The (11-20) surface of ScAlN2 (space group P3m1) (5.0 Å film) was studied in revPBE (remark: doubtful: it includes the strain energy of another functional's geometry), where its surface formation energy equals 1.40 J/m².
Within DFT (PBE), rhombohedral B2NP(11-20) (space group R3m) (d_slab = 7.2 Å) (remark: doubtful: it includes the strain energy of another functional's geometry) is found to have a surface formation energy of 0.54 J/m².
The (100) surface of Mn2AlB2 MAB phase (space group Cmmm) (5.7 Å film) was studied in PET-OMat-S (machine-learned potential), where its surface formation energy equals 2.98 J/m².
trigonal NbWCN(11-20) (space group P3m1) (d_slab = 8.8 Å) was studied in BLYP (remark: doubtful: it includes the strain energy of another functional's geometry), where its surface formation energy equals 2.70 J/m².
Within WC, corundum-type indium sulfide(10-11) (d_slab = 8.2 Å) (remark: doubtful: it includes the strain energy of another functional's geometry) is found to have a surface formation energy of 0.16 J/m².
B20 nickel monosilicide(001) (space group P213) (d_slab = 11.3 Å) was studied in WC (remark: doubtful: it includes the strain energy of another functional's geometry), where its surface formation energy equals 1.09 J/m².
tetragonal TaNbTe8(100) (space group P422) (d_slab = 6.5 Å) was studied in DFT (PBEsol), where its surface formation energy equals 0.17 J/m².
Within BLYP, a (110)-oriented surface of tetragonal NbN (niobium nitride) (space group I41md) (d_slab = 4.1 Å) (remark: doubtful: it includes the strain energy of another functional's geometry) is found to have a surface formation energy of 2.12 J/m².
A (010)-oriented surface of monoclinic LiBO2 (lithium metaborate) (space group P21/c) (d_slab = 10.9 Å) was studied in DFT (r2SCAN), where its surface formation energy equals 0.70 J/m².
rhombohedral CdZn4S4Te(010) (space group R3m) (d_slab = 4.0 Å) was studied in DFT (PBE), where its surface formation energy equals 0.19 J/m².
Within DFT (r2SCAN), rhombohedral CdHgSTe(11-20) (space group R3m) (d_slab = 8.7 Å) (remark: doubtful: it includes the strain energy of another functional's geometry) is found to have a surface formation energy of 0.16 J/m².
Within DFT (PBE), hexagonal LiPt(11-20) (space group P-6m2) (d_slab = 5.5 Å) is found to have a surface formation energy of 1.44 J/m².
Within DFT (PBEsol), the (111) surface of Pd (space group Fm-3m) (11.2 Å film) is found to have a surface formation energy of 1.65 J/m². As measured, Pd (fcc, Fm-3m) has a mean surface energy of 2.1 J/m².
Within DFT (PBEsol), a (0001)-oriented surface of geikielite (magnesium titanate) (d_slab = 13.9 Å) is found to have a surface formation energy of 1.11 J/m².
Within DFT (PBEsol), trigonal InGa2P2Sb(11-20) (space group P3m1) (d_slab = 4.1 Å) is found to have a surface formation energy of 0.38 J/m².
hcp yttrium(10-10) (space group P63/mmc) (d_slab = 18.7 Å) was studied in r2SCAN+rVV10, where its surface formation energy equals 1.14 J/m².
Within PET-MAD-S 1.6 (machine-learned potential), trigonal In2GaAsSb2(11-20) (space group P3m1) (d_slab = 6.7 Å) is found to have a surface formation energy of 0.53 J/m².
Within DFT (LDA), the (11-20) surface of In2GaAs2Sb (space group P3m1) (6.6 Å film) (remark: doubtful: it includes the strain energy of another functional's geometry) is found to have a surface formation energy of 0.59 J/m².
orthorhombic TaNbN2(100) (space group Imm2) (d_slab = 8.7 Å) was studied in optB88-vdW (remark: doubtful: it includes the strain energy of another functional's geometry), where its surface formation energy equals 3.58 J/m².
Within DFT (PBEsol), monoclinic Hf2Ta3(100) (space group C2/m) (d_slab = 6.9 Å) (remark: doubtful: it includes the strain energy of another functional's geometry) is found to have a surface formation energy of 2.05 J/m².
The (010) surface of WMoGe2Si2 (space group Cmmm) (4.0 Å film) was studied in DFT (PBE), where its surface formation energy equals 1.74 J/m².
Within MACE-MPA-0 (machine-learned potential), the (11-20) surface of InBAs2 (space group P3m1) (5.6 Å film) is found to have a surface formation energy of 0.00 J/m².
Within revPBE+D3(BJ), the (100) surface of SrCdSi3 (space group I4mm) (9.3 Å film) (remark: doubtful: it includes the strain energy of another functional's geometry) is found to have a surface formation energy of 0.92 J/m².
orthorhombic GaAl4P5(100) (space group Imm2) (d_slab = 5.8 Å) was studied in revPBE+D3(BJ) (remark: doubtful: it includes the strain energy of another functional's geometry), where its surface formation energy equals 1.32 J/m².
monoclinic Sb4S3Te3(010) (space group C2/m) (d_slab = 4.1 Å) was studied in PW91 (remark: doubtful: it includes the strain energy of another functional's geometry), where its surface formation energy equals 0.20 J/m².
Within SevenNet-0 (machine-learned potential), a (001)-oriented surface of cubic ThB12 (thorium dodecaboride) (space group Fm-3m) (d_slab = 7.6 Å) is found to have a surface formation energy of 1.94 J/m².
Na3As-type sodium antimonide(0001) (d_slab = 9.5 Å) was studied in DFT (PBE), where its surface formation energy equals 0.26 J/m².
monoclinic MgCdZn2Te4(010) (space group Cm) (d_slab = 8.8 Å) was studied in DFT (PBEsol), where its surface formation energy equals 0.31 J/m².
Within AM05, monoclinic FeCo3(001) (space group C2/c) (d_slab = 8.1 Å) (remark: doubtful: it includes the strain energy of another functional's geometry) is found to have a surface formation energy of 2.75 J/m².
Within DFT (LDA), orthorhombic PdNiSi2(110) (space group Pmm2) (d_slab = 9.1 Å) (remark: doubtful: it includes the strain energy of another functional's geometry) is found to have a surface formation energy of 1.11 J/m².
orthorhombic Zr3CN2(010) (space group Immm) (d_slab = 9.2 Å) was studied in DFT (r2SCAN) (remark: doubtful: it includes the strain energy of another functional's geometry), where its surface formation energy equals 1.53 J/m².
Within DFT (PBEsol), monoclinic In2Ga2As3Sb(010) (space group Cm) (d_slab = 8.5 Å) is found to have a surface formation energy of 0.51 J/m².